Calculated properties

DD-PBE0 gives N on O's site in amorphous In-Ga-Zn oxide (In:Ga:Zn = 3:1:1) (mean over sites) (remark: a learned potential made the glass; not checked against measurements, and a related check on crystals missed; the sites that gave a value needn't be typical) a reaction energy of filling the O vacancy (negative if favourable) (from ½N2, charge +2 when empty and -1 when filled, Fermi level at the conduction band minimum) of 0.34 eV. DD-PBE0 predicts that N on O's site in amorphous InGaZnO4 (cooled at 3 K/ps) (at an O site originally bonded to Zn at 1.96 Å, Ga at 2.02 Å, In at 2.19 Å, In at 2.26 Å) (remark: a learned potential made the glass; not checked against measurements, and a related check on crystals missed; one site in one model) has a reaction energy of filling the O vacancy (negative if favourable) (from ½N2, charge 0 when empty and -1 when filled, Fermi level at the conduction band minimum) of -0.87 eV and a reaction energy of filling the O vacancy (negative if favourable) (from ½N2, charge +2 when empty and -1 when filled, Fermi level at the conduction band minimum) of -1.01 eV. HSE06 (relaxed in HSE06) gives one F atom replacing one O atom in amorphous In-Ga oxide (In:Ga atomic ratio 2:1) (O site with Ga–O bonds of 1.85 and 2.23 Å and In–O bonds of 2.17 and 2.18 Å before substitution) (remark: a learned potential made the glass; not checked against measurements; one site in one model) a reaction energy of filling the O vacancy (negative if favourable) (from ½F2, charge 0 when empty and +1 when filled, Fermi level at the conduction band minimum) of -4.41 eV and a reaction energy of filling the O vacancy (negative if favourable) (from ½F2, charge +2 when empty and +1 when filled, Fermi level at the conduction band minimum) of -3.81 eV. r²SCAN gives F on O's site in amorphous In-Ga-Zn oxide (In:Ga:Zn = 4:1:1) (at an O site originally bonded to In at 2.05 Å, In at 2.18 Å, In at 2.26 Å, In at 2.46 Å) (remark: a learned potential made the glass; not checked against measurements; one site in one model) a reaction energy of filling the O vacancy (negative if favourable) (from ½F2, charge 0 when empty and +1 when filled, Fermi level at the conduction band minimum) of -5.38 eV and a reaction energy of filling the O vacancy (negative if favourable) (from ½F2, charge +2 when empty and +1 when filled, Fermi level at the conduction band minimum) of -3.87 eV. HISS predicts that one Cl atom replacing one O atom in amorphous Ga-Zn oxide (Ga:Zn atomic ratio 1:5) (at an O position whose bonds to Zn were 1.96, 2.00, 2.02 and 2.03 Å long before the defect was created) (remark: a learned potential made the glass; not checked against measurements; one site in one model) has a reaction energy of filling the O vacancy (negative if favourable) (from ½Cl2, charge 0 when empty and +1 when filled, Fermi level at the conduction band minimum) of -1.97 eV and a reaction energy of filling the O vacancy (negative if favourable) (from ½Cl2, charge +2 when empty and +1 when filled, Fermi level at the conduction band minimum) of -3.93 eV. HSE06 gives a-InGaZnO (In:Ga:Zn = 1:4:1) with one O atom replaced by F (O site, d(Ga–O) = 1.82, 1.83 Å and d(Zn–O) = 2.02 Å in the defect-free cell) (remark: a learned potential made the glass; not checked against measurements; one site in one model) a reaction energy of filling the O vacancy (negative if favourable) (from ½F2, charge 0 when empty and +1 when filled, Fermi level at the conduction band minimum) of -3.59 eV and a reaction energy of filling the O vacancy (negative if favourable) (from ½F2, charge +2 when empty and +1 when filled, Fermi level at the conduction band minimum) of -5.17 eV. HSE06 (relaxed in HSE06) gives N on O's site in amorphous In2O3 (mean over sites) (remark: a learned potential made the glass; not checked against measurements, and a related check on crystals missed; the sites that gave a value needn't be typical) a reaction energy of filling the O vacancy (negative if favourable) (from ½N2, charge +2 when empty and -1 when filled, Fermi level at the conduction band minimum) of 2.10 eV. DD-PBE0 predicts that one Cl atom replacing one O atom in amorphous In-Ga oxide (In:Ga atomic ratio 1:1) (site-averaged) (remark: a learned potential made the glass; not checked against measurements; the sites that gave a value needn't be typical) has a reaction energy of filling the O vacancy (negative if favourable) (from ½Cl2, charge 0 when empty and +1 when filled, Fermi level at the conduction band minimum) of -1.42 eV. HSE06 predicts that a-InGaZnO (In:Ga:Zn = 2:3:1) with one O atom replaced by F (mean for 4 sites with 1 indium and 2 gallium next to the oxygen being replaced) (remark: a learned potential made the glass; not checked against measurements) has a reaction energy of filling the O vacancy (negative if favourable) (from ½F2, charge 0 when empty and +1 when filled, Fermi level at the conduction band minimum) of -4.18 eV and a reaction energy of filling the O vacancy (negative if favourable) (from ½F2, charge +2 when empty and +1 when filled, Fermi level at the conduction band minimum) of -4.65 eV. HSE06 (relaxed in HSE06) predicts that a-InGaZnO (In:Ga:Zn = 4:2:3) with one O atom replaced by N (oxygen site, original nearest neighbors: Zn 2.08 Å, In 2.11 Å, In 2.18 Å, In 2.21 Å) (remark: a learned potential made the glass; not checked against measurements, and a related check on crystals missed; one site in one model) has a reaction energy of filling the O vacancy (negative if favourable) (from ½N2, charge 0 when empty and -1 when filled, Fermi level at the conduction band minimum) of 0.68 eV and a reaction energy of filling the O vacancy (negative if favourable) (from ½N2, charge +2 when empty and -1 when filled, Fermi level at the conduction band minimum) of 0.76 eV. HSE06 (relaxed in HSE06) gives N on O's site in amorphous In-Ga-Zn oxide (In:Ga:Zn = 3:2:1) (at an O site originally bonded to Ga at 1.87 Å, Zn at 2.04 Å, Zn at 2.09 Å, In at 2.10 Å) (remark: a learned potential made the glass; not checked against measurements, and a related check on crystals missed; one site in one model) a reaction energy of filling the O vacancy (negative if favourable) (from ½N2, charge 0 when empty and -1 when filled, Fermi level at the conduction band minimum) of 0.02 eV and a reaction energy of filling the O vacancy (negative if favourable) (from ½N2, charge +2 when empty and -1 when filled, Fermi level at the conduction band minimum) of 0.00 eV. DD-PBE0 gives one N atom replacing one O atom in amorphous In-Zn oxide (In:Zn atomic ratio 2:1) (on a threefold-coordinated O site with In neighbors at 2.05, 2.11 and 2.13 Å in the pristine host) (remark: a learned potential made the glass; not checked against measurements, and a related check on crystals missed; one site in one model) a reaction energy of filling the O vacancy (negative if favourable) (from ½N2, charge 0 when empty and -1 when filled, Fermi level at the conduction band minimum) of 0.70 eV and a reaction energy of filling the O vacancy (negative if favourable) (from ½N2, charge +2 when empty and -1 when filled, Fermi level at the conduction band minimum) of 0.45 eV. HSE06 (relaxed in HSE06) predicts that one N atom replacing one O atom in amorphous In-Zn oxide (In:Zn atomic ratio 5:1) (O site originally coordinated by Zn (1.93 Å) and two In (2.10 and 2.14 Å)) (remark: a learned potential made the glass; not checked against measurements, and a related check on crystals missed; one site in one model) has a reaction energy of filling the O vacancy (negative if favourable) (from ½N2, charge 0 when empty and -1 when filled, Fermi level at the conduction band minimum) of 1.25 eV and a reaction energy of filling the O vacancy (negative if favourable) (from ½N2, charge +2 when empty and -1 when filled, Fermi level at the conduction band minimum) of 2.66 eV. HSE06 predicts that one N atom replacing one O atom in amorphous Ga-Zn oxide (Ga:Zn atomic ratio 1:2) (oxygen site, original nearest neighbors: Ga 1.89 Å, Zn 1.96 Å, Zn 2.01 Å, Zn 2.02 Å) (remark: a learned potential made the glass; not checked against measurements, and a related check on crystals missed; one site in one model) has a reaction energy of filling the O vacancy (negative if favourable) (from ½N2, charge 0 when empty and -1 when filled, Fermi level at the conduction band minimum) of 0.21 eV and a reaction energy of filling the O vacancy (negative if favourable) (from ½N2, charge +2 when empty and -1 when filled, Fermi level at the conduction band minimum) of -0.33 eV. DD-PBE0 gives one N atom replacing one O atom in amorphous In-Ga oxide (In:Ga atomic ratio 1:2) (on a threefold-coordinated O site with Ga neighbors at 1.86, 1.87 and 2.06 Å in the pristine host) (remark: a learned potential made the glass; not checked against measurements, and a related check on crystals missed; one site in one model) a reaction energy of filling the O vacancy (negative if favourable) (from ½N2, charge 0 when empty and -1 when filled, Fermi level at the conduction band minimum) of -0.60 eV and a reaction energy of filling the O vacancy (negative if favourable) (from ½N2, charge +2 when empty and -1 when filled, Fermi level at the conduction band minimum) of -1.13 eV. HSE06 gives the N_O defect in amorphous Ga2O3 (on a threefold-coordinated O site with Ga neighbors at 1.81, 1.89 and 1.90 Å in the pristine host) (remark: a learned potential made the glass; not checked against measurements, and a related check on crystals missed; one site in one model) a reaction energy of filling the O vacancy (negative if favourable) (from ½N2, charge 0 when empty and -1 when filled, Fermi level at the conduction band minimum) of -0.27 eV and a reaction energy of filling the O vacancy (negative if favourable) (from ½N2, charge +2 when empty and -1 when filled, Fermi level at the conduction band minimum) of -3.32 eV. r²SCAN gives a-InGaZnO (In:Ga:Zn = 2:1:3) with one O atom replaced by N (on a fourfold-coordinated O site with Zn (1.98, 2.02 Å) and In (2.07, 2.23 Å) neighbors in the defect-free host) (remark: a learned potential made the glass; not checked against measurements, and a related check on crystals missed; one site in one model) a reaction energy of filling the O vacancy (negative if favourable) (from ½N2, charge 0 when empty and -1 when filled, Fermi level at the conduction band minimum) of 0.70 eV and a reaction energy of filling the O vacancy (negative if favourable) (from ½N2, charge +2 when empty and -1 when filled, Fermi level at the conduction band minimum) of 0.02 eV. HSE06 (relaxed in HSE06) gives a-InGaZnO (In:Ga:Zn = 1:1:2) with one O atom replaced by F (O site with Zn–O bonds of 1.98 and 2.13 Å and In–O bonds of 2.11 and 2.21 Å before substitution) (remark: a learned potential made the glass; not checked against measurements; one site in one model) a reaction energy of filling the O vacancy (negative if favourable) (from ½F2, charge +2 when empty and +1 when filled, Fermi level at the conduction band minimum) of -4.99 eV. r²SCAN predicts that one N atom replacing one O atom in amorphous In-Ga oxide (In:Ga atomic ratio 3:1) (on a fourfold-coordinated O site with Ga (1.84, 1.98 Å) and In (2.24, 2.43 Å) neighbors in the defect-free host) (remark: a learned potential made the glass; not checked against measurements, and a related check on crystals missed; one site in one model) has a reaction energy of filling the O vacancy (negative if favourable) (from ½N2, charge 0 when empty and -1 when filled, Fermi level at the conduction band minimum) of 0.51 eV and a reaction energy of filling the O vacancy (negative if favourable) (from ½N2, charge +2 when empty and -1 when filled, Fermi level at the conduction band minimum) of 1.75 eV. HSE06 predicts that N on O's site in amorphous In-Ga-Zn oxide (In:Ga:Zn = 2:1:2) (at an O site originally bonded to Zn at 2.01 Å, In at 2.08 Å, In at 2.19 Å, In at 2.24 Å) (remark: a learned potential made the glass; not checked against measurements, and a related check on crystals missed; one site in one model) has a reaction energy of filling the O vacancy (negative if favourable) (from ½N2, charge 0 when empty and -1 when filled, Fermi level at the conduction band minimum) of 0.28 eV and a reaction energy of filling the O vacancy (negative if favourable) (from ½N2, charge +2 when empty and -1 when filled, Fermi level at the conduction band minimum) of -1.03 eV. r²SCAN gives Cl on O's site in amorphous In-Zn oxide (In:Zn = 1:1) (at an O site originally bonded to Zn at 1.93 Å, In at 2.11 Å, In at 2.13 Å, In at 2.62 Å) (remark: a learned potential made the glass; not checked against measurements; one site in one model; includes a lasting rearrangement of the glass) a reaction energy of filling the O vacancy (negative if favourable) (from ½Cl2, charge 0 when empty and +1 when filled, Fermi level at the conduction band minimum) of -2.66 eV and a reaction energy of filling the O vacancy (negative if favourable) (from ½Cl2, charge +2 when empty and +1 when filled, Fermi level at the conduction band minimum) of -2.34 eV. HSE06 gives a-InGaZnO (In:Ga:Zn = 1:3:2) with one O atom replaced by F (site-averaged) (remark: a learned potential made the glass; not checked against measurements) a reaction energy of filling the O vacancy (negative if favourable) (from ½F2, charge 0 when empty and +1 when filled, Fermi level at the conduction band minimum) of -3.86 eV and a reaction energy of filling the O vacancy (negative if favourable) (from ½F2, charge +2 when empty and +1 when filled, Fermi level at the conduction band minimum) of -4.58 eV. HSE06 (relaxed in HSE06) predicts that F on O's site in amorphous In-Zn oxide (In:Zn = 1:5) (at an O site originally bonded to Zn at 1.96 Å, Zn at 1.99 Å, Zn at 2.01 Å, Zn at 2.09 Å) (remark: a learned potential made the glass; not checked against measurements; one site in one model) has a reaction energy of filling the O vacancy (negative if favourable) (from ½F2, charge 0 when empty and +1 when filled, Fermi level at the conduction band minimum) of -4.41 eV and a reaction energy of filling the O vacancy (negative if favourable) (from ½F2, charge +2 when empty and +1 when filled, Fermi level at the conduction band minimum) of -3.84 eV. HISS predicts that a-InGaZnO (In:Ga:Zn = 1:1:4) with one O atom replaced by N (where the host O had bonds of 1.84, 1.99, 2.18 and 2.25 Å to Ga, Zn, In and Zn, respectively) (remark: a learned potential made the glass; not checked against measurements, and a related check on crystals missed; one site in one model) has a reaction energy of filling the O vacancy (negative if favourable) (from ½N2, charge 0 when empty and -1 when filled, Fermi level at the conduction band minimum) of -0.86 eV and a reaction energy of filling the O vacancy (negative if favourable) (from ½N2, charge +2 when empty and -1 when filled, Fermi level at the conduction band minimum) of -1.81 eV. HISS predicts that a-InGaZnO (In:Ga:Zn = 1:3:6) with one O atom replaced by Cl (O site, d(Ga–O) = 1.82, 1.83 Å and d(Zn–O) = 1.98 Å in the defect-free cell) (remark: a learned potential made the glass; not checked against measurements; one site in one model) has a reaction energy of filling the O vacancy (negative if favourable) (from ½Cl2, charge 0 when empty and +1 when filled, Fermi level at the conduction band minimum) of -0.48 eV and a reaction energy of filling the O vacancy (negative if favourable) (from ½Cl2, charge +2 when empty and +1 when filled, Fermi level at the conduction band minimum) of -2.75 eV. DD-PBE0 gives one F atom replacing one O atom in amorphous In-Zn oxide (In:Zn atomic ratio 1:2) (on a fourfold-coordinated O site with Zn (2.02, 2.04 Å) and In (2.09, 2.16 Å) neighbors in the defect-free host) (remark: a learned potential made the glass; not checked against measurements; one site in one model) a reaction energy of filling the O vacancy (negative if favourable) (from ½F2, charge 0 when empty and +1 when filled, Fermi level at the conduction band minimum) of -4.31 eV and a reaction energy of filling the O vacancy (negative if favourable) (from ½F2, charge +2 when empty and +1 when filled, Fermi level at the conduction band minimum) of -4.37 eV. r²SCAN predicts that a-InGaZnO (In:Ga:Zn = 5:1:3) with one O atom replaced by F (O site originally coordinated by Zn (1.99 Å) and two In (2.05 and 2.09 Å)) (remark: a learned potential made the glass; not checked against measurements; one site in one model) has a reaction energy of filling the O vacancy (negative if favourable) (from ½F2, charge 0 when empty and +1 when filled, Fermi level at the conduction band minimum) of -4.88 eV and a reaction energy of filling the O vacancy (negative if favourable) (from ½F2, charge +2 when empty and +1 when filled, Fermi level at the conduction band minimum) of -4.43 eV. DD-PBE0 gives a-InGaZnO (In:Ga:Zn = 2:1:1) with one O atom replaced by Cl (at an O position whose bonds to In were 2.10, 2.17, 2.19 and 2.38 Å long before the defect was created) (remark: a learned potential made the glass; not checked against measurements; one site in one model) a reaction energy of filling the O vacancy (negative if favourable) (from ½Cl2, charge 0 when empty and +1 when filled, Fermi level at the conduction band minimum) of -1.41 eV and a reaction energy of filling the O vacancy (negative if favourable) (from ½Cl2, charge +2 when empty and +1 when filled, Fermi level at the conduction band minimum) of -2.88 eV. r²SCAN predicts that N on O's site in amorphous Ga-Zn oxide (Ga:Zn = 1:1) (at an O site originally bonded to Ga at 1.89 Å, Zn at 1.94 Å, Zn at 1.97 Å, Zn at 2.05 Å) (remark: a learned potential made the glass; not checked against measurements, and a related check on crystals missed; one site in one model) has a reaction energy of filling the O vacancy (negative if favourable) (from ½N2, charge 0 when empty and -1 when filled, Fermi level at the conduction band minimum) of -0.49 eV and a reaction energy of filling the O vacancy (negative if favourable) (from ½N2, charge +2 when empty and -1 when filled, Fermi level at the conduction band minimum) of -1.75 eV. DD-PBE0 predicts that one N atom replacing one O atom in amorphous Ga-Zn oxide (Ga:Zn atomic ratio 2:1) (on a threefold-coordinated O site with Ga neighbors at 1.87, 1.90 and 1.94 Å in the pristine host) (remark: a learned potential made the glass; not checked against measurements, and a related check on crystals missed; one site in one model) has a reaction energy of filling the O vacancy (negative if favourable) (from ½N2, charge 0 when empty and -1 when filled, Fermi level at the conduction band minimum) of -2.12 eV and a reaction energy of filling the O vacancy (negative if favourable) (from ½N2, charge +2 when empty and -1 when filled, Fermi level at the conduction band minimum) of -4.53 eV. r²SCAN gives a-InGaZnO (In:Ga:Zn = 1:2:1) with one O atom replaced by Cl (O site originally coordinated by three Zn at 1.93, 1.94 and 2.01 Å and one Ga at 2.02 Å) (remark: a learned potential made the glass; not checked against measurements; one site in one model) a reaction energy of filling the O vacancy (negative if favourable) (from ½Cl2, charge 0 when empty and +1 when filled, Fermi level at the conduction band minimum) of -3.07 eV and a reaction energy of filling the O vacancy (negative if favourable) (from ½Cl2, charge +2 when empty and +1 when filled, Fermi level at the conduction band minimum) of -2.38 eV.